At the RPBE//rev-vdW-DF2 level, the SiH3CH3 adsorbate on the Si termination of NiSi2(111) with an existing CH3 adlayer (5.2 CH3 nm⁻²) (slab cell with a surface area of 1.15 nm²) (remark: the same calculation in rev-vdW-DF2 missed its lab check on clean surfaces) shows an energy of adsorption (negative = exothermic) of 0.28 eV and a ΔE_ads relative to the clean surface (positive = weaker adsorption) of 0.14 eV.

At the PBEsol on HSE06 geometries level, a substitutional vanadium impurity at the Ga site in monoclinic IGZO [P2/m] (Ga and Zn ordered in rows, charge 0, spin 1, about Cs symmetry, nucleus: Zn with 4 O at 1.98 to 2.00 Å, 3.18 Å from the atom with the most spin, mean of 2 alike) shows a ⁶⁷Zn quadrupolar coupling constant C_Q of -5.95 MHz and a Voronoi spin population of the atom of 0.005 electrons.

At the r²SCAN level, an O atom (bonded to 4 In; 2.68 Å from the defect) at interstitial H (charge -1; as H on metal; nearest metals In at 1.9 Å, In at 2.0 Å, In at 2.7 Å, In at 2.9 Å and In at 3.5 Å) in amorphous 4:1:1 indium-gallium-zinc oxide (remark: such values missed their lab check; a learned potential made the glass; usually not the lowest form at this charge) shows a ¹⁷O quadrupolar coupling constant C_Q of -2.78 MHz and a quadrupolar asymmetry of 0.68.

According to PBEsol + Landauer transport, the Si-decorated Σ7(321)/[-111] STGB in bcc-W (substituted for W, areal solute concentration 2.66 atoms/nm²) (remark: the same calculation in r2SCAN missed its lab check on pure metals' clean boundaries; may not be converged) has a Δγ_GB (specific resistance change from the clean GB) of 0.43 fΩ m², an area-normalized resistance of 1.53 fΩ m², an electron reflection coefficient R (mean) of 58.3 % and a Landauer conductance per unit cross-sectional area of 0.3809 ×10¹⁵ S/m².

According to PBEsol (partly with r²SCAN force constants) + T-matrix and Boltzmann transport, a substitutional S impurity at the Ge site in zinc-blende Ge0.5Si0.5 [F-43m] (ordered host, 1×10²⁰ defects per cm³ in charge state 0) (remark: the same calculation in r2SCAN missed its lab check; rough, as its electronic state depends on the k-points; the real, disordered material conducts heat much less well; the force constants are rough) has a lattice thermal conductivity κ_L at 200 K of 34.9 W/(m K), a lattice thermal conductivity κ_L at 400 K of 22.5 W/(m K) and a lattice thermal conductivity κ_L at 600 K of 17.3 W/(m K).

According to DD-r²SCAN + one-dimensional multiphonon theory with HSE06 coupling, Ga on As's site next to a vacancy of As in zinc-blende GaAs [F-43m] (net spin 1 μB at charge 0 and 0 μB at charge -1, in a metastable form at charge -1) (remark: other routes probably dominate; such values missed their lab check badly, and real capture can be far faster) has a direct multiphonon electron capture cross-section at 300 K, charge state 0 of 2.1e-22 cm².

At the r²SCAN ΔSCF level, an Al atom (bonded to 1 F at 1.71 Å and 3 O at 1.75 to 1.79 Å; bonded to the added F; 3.5 Å into the amorphous Al2O3 from the electrode's outer plane) at interstitial F (2.0 Å into the amorphous Al2O3 from the electrode's outer plane) in a stack of amorphous Al2O3 capacitor with TaN(001) electrodes and 4.8 excess O atoms per nm² (remark: atoms' shifts narrowly missed their lab check; one small model of the interface; the stack has a lower, rebuilt form; the oxide's binding energies are probably too high) shows a Fermi-level-referenced Al 2p binding energy (calibrated with one measured line) of 76.02 eV.

According to r²SCAN+rVV10//rev-vdW-DF2, the reaction Cu(hfac)2(g) + 3 AlH3(N(CH3)3)(g) → CuAl(s) + 2 AlH2(hfac)(g) + 3 N(CH3)3(g) + 5/2 H2(g) (hfac: hexafluoroacetylacetonate) (remark: this method missed its lab check, putting depositions too far uphill) has a ΔE_elec of reaction of -3.12 eV, a reaction free energy ΔG(T = 200 °C, p_i = 1 bar for each gas) of -5.53 eV, a reaction free energy ΔG(T = 300 °C, p_i = 1 bar for each gas) of -5.98 eV and a reaction free energy ΔG(T = 400 °C, p_i = 1 bar for each gas) of -6.44 eV.

According to PBEsol (partly with r²SCAN force constants) + T-matrix and Boltzmann transport, a substitutional Cd impurity at the In site in zinc-blende indium(III) arsenide [F-43m] (net charge -1 per defect, number density 1 x 10^20/cm^3, scattering by free charge carriers excluded) (remark: the same calculation in r2SCAN missed its lab check on dopants that give free carriers; the host's gap nearly or wholly closes in this functional) has a lattice thermal conductivity at 300 K with defect scattering from the mass difference only of 20.8 W/(m K).

At the r²SCAN+rVV10 level, a short-circuit capacitor model of (001) HfO2 in the monoclinic P21/c structure, contacted on both sides by RuO2(100) with O termination (8 cation planes thick, clamped to the polar phase's lattice, twofold axis a along the polar phase's long axis, rutile RuO2 strained to fit the film, single domain) (remark: not checked against measurements; an electrode reconstructed; an interface reacted) shows a magnitude of the out-of-plane electric field in the film of 0.0 MV/cm.

According to r²SCAN on r²SCAN+rVV10 geometries, an unsupported 6-cation-layer ZrO2 (101) slab cleaved from the tetragonal P42/nmc phase (planes indexed in a 3.6 Å × 3.6 Å × 5.2 Å cell, no surface passivation, 2 substitutional Dy (Zr site, top cation layer) and 1 vacant O site per 45 Å² cell) (remark: not checked against measurements) has a solution energy per dysprosium atom from bixbyite Dy2O3, releasing monoclinic ZrO2 of -0.645 eV per Dy and a change in E_vac(dopant side) − E_vac(far side) due to doping of -0.45 eV.

According to HSE, interstitial Mn in α-germanium (in the +1 charge state with spin 2, roughly C_3v point symmetry, at the measured lattice) has an integrated spin density summed over all Ge sites of 0.04 electrons and an integrated spin density summed over all Mn sites of 3.96 electrons.

According to GGA-PBEsol, gold at the coincidence-lattice interface of copper (111) with the oxygen-terminated (0001) face of α-quartz SiO2 (0.66 nm² of interface per solute atom, surface cell ratio 4:1, relative rotation 0°, residual SiO2 strain 2.8% / 2.8%) (remark: not checked against measurements; an idealized interface, with no sites tried inside the SiO2) has an E_seg,min (from a bulk Cu substitutional site, negative if bound) of -0.16 eV.

According to r²SCAN, an Al atom dissolved interstitially in amorphous La2Hf2O7 (q = +1, average of the lowest-energy sites of the cells) (remark: this method missed its lab check; a learned potential made the glass; charge or spin leaves the guest in some cells) has a nearest-neighbor distance of Al of 1.75 Å.

At the r²SCAN+rVV10 level, initially bare α-MoO3(010), after adsorbing 3.1 HBr per nm² (1.29 nm² cell) (remark: a rebuilt layer, which a real surface needn't reach; the slab may be too thin) shows a mean net atomic charge (Bader) of added H with 1 O neighbours of 0.65 e and an average H–O distance for added H with 1 bonded O neighbours of 0.984 Å.

According to HSE, a regular C-C bond with added F near the SiO2/4H-SiC interface (polar faces, model 4) (distance from interface 1 1.1 Å, within 4H-SiC, (0001) Si-face in contact with SiO2) (remark: one site in one model; the passivant doesn't stay bonded at the defect; the defect moves or rebonds away from this site; this method missed its lab check) has an isotropic part of the C-13 hyperfine tensor on the atom with the most spin, charge state 0 of 179.2 MHz.

At the r²SCAN level, brittle cleavage along a (111) sheet of Zr solutes occupying Ir lattice sites in cubic iridium [Fm-3m] (Γ_Zr = 3.91 nm⁻² (1 per 4 primitive 2D cells), cell charge q = 0, cleaved between atomic planes spaced by 2.22 Å) (remark: not checked against measurements) shows a relaxed cleavage energy (sum over both faces) of 4.82 J/m^2.

At the r²SCAN+rVV10 level, a single Nb atom adsorbed on monolayer 1T-SnS2 (remark: this method missed its lab check on metal adatoms) shows an energy change on adsorbing an isolated atom on the surface (negative if bound) of -5.765 eV.

According to r²SCAN on r²SCAN+rVV10 geometries, 2H-WSe2 (P63/mmc) with F on 6.25% of the Se sites (2.0×10²¹ cm⁻³) (bulk layered crystal, periodic array of neutral dopants, at the undoped r2SCAN+rVV10 lattice, site symmetry m, no spin-orbit coupling) (remark: not checked against measurements; another form is close in energy, and other methods may prefer it) has a host-core-aligned shift of the valence band maximum (VBM) with doping of -0.030 eV, a retained spectral weight at the valence band maximum (VBM) of 95 %, a proportion of the VBM wavefunction residing on F of 0.6 %, a valence-band-edge spin splitting ΔE_v (minority − majority) of 0.045 eV, a shift of the conduction band minimum on doping, referenced to the host atomic cores of 0.014 eV and a Bloch character retained by the conduction band edge of 67 %.

At the TASK on r²SCAN geometries level, the F-43m phase of GaSb with Be-for-Ga substitution at 6.25% of the Ga positions (doping level 1.1×10²¹ cm⁻³) (ordered neutral dopants, r2SCAN+rVV10 lattice parameters of the pristine host, spin-orbit coupling neglected) (remark: not checked against measurements) shows an E_V − E_F (undoped host with the same number of holes in jellium) of 0.413 eV.

According to CCSD(T)//ωB97X-D3(BJ), gaseous FeCp(NH2) (name: amido(cyclopentadienyl)iron) (remark: not checked against measurements; spin-contaminated) has a vertical electron affinity (VEA) of 0.29 eV, an adiabatic EA of 0.50 eV and an anion VDE of 0.66 eV.

At the HSE level, the Ga vacancy in beta-gallium(III) oxide [C2/m] (charge +1, spin 1, on the Ga site with 4 O at a mean 1.84 Å, about C1 symmetry, nucleus: Ga with 6 O at 1.91 to 2.17 Å, 8.55 Å from the atom with the most spin) (remark: a lower, rearranged state exists; the state is in doubt) shows an e²qQ/h for ⁶⁹Ga of 25.2 MHz, a η_EFG of 0.41, a Voronoi spin population of the atom of -0.001 electrons, a net s-electron spin within the atom's projector augmented-wave sphere of -0.001 electrons, a N_p↑ − N_p↓ in the atom's PAW sphere of -0.001 electrons and a d-projected spin magnetization within the atom's PAW sphere of 0.001 electrons.

According to HSE06 on r²SCAN geometries, an O atom (bonded to 3 Ga; to 2 Ga without the defect; 3.30 Å from the defect) at interstitial H (charge -1; as a hydroxyl; nearest metals Ga at 2.3 Å, Ga at 2.5 Å, Ga at 2.6 Å, Ga at 2.7 Å and Ga at 2.9 Å) in amorphous ternary oxide containing indium and gallium in a mole ratio of 1 to 5 (remark: such values missed their lab check; a learned potential made the glass; metals trap two of the electrons, and in HSE06 such forms are almost never as stable as charge +1; includes a lasting rearrangement of the glass) has a ¹⁷O quadrupolar coupling constant C_Q of 4.83 MHz.

At the HSE level, substitutional Ga on an Si site near the amorphous SiO2/amorphous InGaZnO4 interface (distance to interface 1 = 5.7 Å, in a-SiO2, O coordination number 4) (remark: one site in one model; involves a charge at which the stack's own anions bond to each other; this method missed its lab check) shows an effective electron correlation energy, U_eff, of the defect in charge state 0 of 0.67 eV.

According to HSE, P on N's site beside a vacancy of N in free-standing monolayer h-BN (remark: such values missed their lab check) has a (0/+) level relative to the valence band maximum of 1.72 eV, an ε(+1/0) − E_vac of -4.84 eV, a (−/0) level relative to the valence band maximum of 3.96 eV and an ε(0/-1) − E_vac of -2.61 eV.

At the r²SCAN level, a Zn atom (bonded to 4 O; 3.76 Å from the defect) at an O vacancy (charge 0; the missing O was bonded to 2 Ga and 2 Zn; nearest metals Zn at 2.1 Å, Ga at 2.2 Å, Ga at 2.2 Å, Zn at 2.3 Å and Ga at 3.5 Å) in amorphous ternary oxide containing gallium and zinc in a mole ratio of 2 to 1 (remark: such values missed their lab check; a learned potential made the glass) shows a ⁶⁷Zn quadrupole coupling C_Q (eQV_zz/h) of -23.2 MHz and a quadrupolar asymmetry of 0.48.

According to r²SCAN, an O atom (bonded to 1 In and 2 Ga; 2.70 Å from the defect) at an O vacancy holding one H (charge +1; as H on metal; the missing O was bonded to 2 In and 2 Ga; nearest metals Ga at 1.9 Å, In at 2.3 Å, Ga at 2.5 Å, In at 2.8 Å and Ga at 3.6 Å) in amorphous 2:3:1 indium-gallium-zinc oxide (remark: such values missed their lab check; a learned potential made the glass) has a ¹⁷O quadrupolar coupling constant C_Q of 3.41 MHz and a quadrupolar asymmetry of 0.56.

According to HSE06 ΔSCF on r²SCAN+rVV10 geometries, a Zr atom (bonded to 3 N and 5 C, and to O of the surface) of intact adsorbed ZrCp(NMe2)3 on dehydrated amorphous SiO2 with strained, exposed Si sites and 1.4 free OH/nm² (coverage 0.69 × 10¹⁴ cm⁻²) (remark: its lab check passed, but had no case like this; one small patch, and a learned potential made the glass; the surface is metastable, as it has a lower form; partly dissociated, with a bond stretched by over 18%; its calibration, in a metal, may not carry over; at best metastable, as a reacted form is lower; less sure for a transition metal in a compound) has a Zr 3d5/2 BE (vs. E_vac of the adsorbate-free surface, one-point calibration to experiment) of 187.52 eV.

According to optB88-vdW on rev-vdW-DF2 geometries, an ordered monolayer of the carboxylic acid C9H18O2 (R-COOH → RCOO* + ½ H2, R = octyl) on bare (110)-oriented copper surface (remark: not checked against measurements; a thicker slab binds a little more weakly; a small difference, which magnifies errors) has a ΔE per added molecule (3.72 → 4.46 molecules/nm², ΔE < 0 favorable) of -2.2 eV and a ΔE per added molecule (4.46 → 5.58 molecules/nm², ΔE < 0 favorable) of -2.0 eV.

At the r²SCAN+rVV10 level, initially bare Mo(100), after adsorbing 7.6 H per nm² (0.79 nm² cell) (remark: r2SCAN+rVV10's magnetism here may be an artefact; this method missed its lab check on level shifts) shows a work function of 4.74 eV and a Φ(modified) − Φ(unmodified) of 0.59 eV.

At the HSE06//r²SCAN+rVV10 level, the removal of one surface atom as SiBr2(g) on initially clean Si(111)-(2×2) adatom–rest-atom surface after adsorption of 3.9 Br atoms per nm² (1.53 nm² slab cell) (remark: not checked against measurements; an upper bound) shows a ΔE_removal at the most favorable site found, with any ligands drawn from the surface of 3.96 eV.

According to r²SCAN, interstitial H at the Σ5 (210)[001] symmetric tilt grain boundary in rock-salt TiN (one solute per 0.80 nm² of boundary area) (remark: not checked against measurements) has a free-surface minus interface segregation energy per solute atom (Rice-Wang, negative = embrittling), with the most stable site on either fracture surface of -0.44 eV, a W_sep(segregated) − W_sep(clean), solute at the lowest-energy site on either fracture surface of -0.09 J/m^2 and a fracture-surface segregation energy, lowest over the sites of both surfaces, relative to interstitial solute in bulk TiN (negative = attractive) of -3.23 eV.